DFT results

Compound & Case & Method & Remark & Result \\
\hline
reaction Rh(acac)(cod)* → Rh(CH3C(O)CHC(CH2)O)(cod)* + H* on Rh(211) precovered with 11.2 H per nm² & 1.78 nm² cell, acac: acetylacetonate, cod: 1,5-cyclooctadiene & optB88-vdW//rev-vdW-DF2 & the same calculation in rev-vdW-DF2 missed its lab check on clean surfaces' barriers; any barrier to entering the layer is left out & energy of the activated complex relative to the reactant in the gas phase -1.64 eV \\
reaction Sc(acac)3* → Sc(CH3C(O)CHC(CH2)O)(acac)2* + H* on Al/Sc-terminated Al3Sc(111) precovered with 6.9 H per nm² & 2.03 nm² cell, acac: acetylacetonate & RPBE//rev-vdW-DF2 & the search may have missed a lower arrangement of the layer; any barrier to entering the layer is left out & energy of the activated complex relative to the reactant in the gas phase 2.97 eV \\
reaction Ir(EtCp)(CO)2* → Ir(CO)2* + (EtCp)* on Ir(111) precovered with 5.6 CO per nm² & 1.61 nm² cell & r2SCAN+rVV10//rev-vdW-DF2 & the same calculation in rev-vdW-DF2 missed its lab check on clean surfaces' barriers; any barrier to entering the layer is left out & energy of the activated complex relative to the reactant in the gas phase -3.01 eV \\
bond scission (CH$_3$)$_3$CNH$_2$* → CH$_3$C(CH$_2$)(CH$_3$)NH$_2$* + H* on Mo(110) bearing 1.1 coadsorbed toluene per nm² & 1.75 nm² cell & rev-vdW-DF2 & this method missed its lab check on clean surfaces' barriers; any barrier to entering the layer is left out & energy of the activated complex relative to the reactant in the gas phase -0.53 eV \\
surface reaction H$_2$(a) → 2 H(a) on ruthenium (10$\bar{1}$5) precovered with 2.4 Me-amd per square nanometre & 1.69 nm² cell, Me-amd: N,N'-dimethylacetamidinate & RPBE//rev-vdW-DF2 & any barrier to entering the layer is left out & energy of the activated complex relative to the reactant in the gas phase 0.58 eV \\
dissociation of Ti(CH$_3$)Cl$_3$* into Ti(CH$_2$)Cl$_3$* and H* on the Si-terminated C54 TiSi$_2$(111) surface precovered with 17.6 Ti atoms/nm² & 1.36 nm² cell & RPBE//rev-vdW-DF2 & the program warned about an electronic state & energy of the activated complex relative to the reactant in the gas phase -3.21 eV \\
reaction AlH3(N(CH3)3)* → AlH3* + N(CH3)3* on Al-terminated Al3Ta(110) precovered with 5.7 I per nm² & 1.4 nm² cell & optB88-vdW//rev-vdW-DF2 & the same calculation in rev-vdW-DF2 missed its lab check on clean surfaces' barriers; the surface itself rearranges; the layer rearranges into a higher form than its reference, and a lower one may exist; only an estimate, as no saddle converged & energy of the activated complex relative to the reactant in the gas phase -0.45 eV \\
reaction Ru(acac)3* → Ru(acac)2* + acac* on Al-terminated RuAl(100) precovered with 11.2 H per nm² & 1.61 nm² cell, acac: acetylacetonate & optB88-vdW//rev-vdW-DF2 & the same calculation in rev-vdW-DF2 missed its lab check on clean surfaces' barriers; any barrier to entering the layer is left out & energy of the activated complex relative to the reactant in the gas phase -4.82 eV \\
CoH(PF$_3$)$_4$(ads) → CoH(PF$_3$)$_3$(ads) + PF$_3$(ads) on the Si-terminated (111) surface of CoSi$_2$ at a CH$_3$ precoverage of 4.0 nm⁻² & 1.49 nm² cell & RPBE//rev-vdW-DF2 & the barrier may be too high, as the path starts above the reactants' lowest state; the layer rearranges into a higher form than its reference, and a lower one may exist & energy of the activated complex relative to the reactant in the gas phase 2.92 eV; ΔE$_a$,app (covered − clean), with gas-phase reference states 0.84 eV \\
the reaction AlH3(N(CH3)3)* → AlH3* + N(CH3)3* on Al/Cu-terminated θ-CuAl2(101) & - & r2SCAN+rVV10//rev-vdW-DF2 & the same calculation in rev-vdW-DF2 missed its lab check; the barrier may be far too high, as the path may not begin at the reactant's lowest pose; it probably has a faster way to split & energy of the activated complex relative to the reactant in the gas phase -0.60 eV \\
SiH$_2$Cl–H bond-breaking step SiH$_3$Cl* → SiH$_2$Cl* + H* on Si-terminated NbSi$_2$(10$\bar{1}$2) with 7.8 CH$_3$ nm⁻² preadsorbed & 1.53 nm² cell & rev-vdW-DF2 & this method missed its lab check on clean surfaces' barriers; the surface itself rearranges; the layer rearranges into a higher form than its reference, and a lower one may exist; may include a further rebuilding of the surface; any barrier to entering the layer is left out & energy of the activated complex relative to the reactant in the gas phase -0.28 eV \\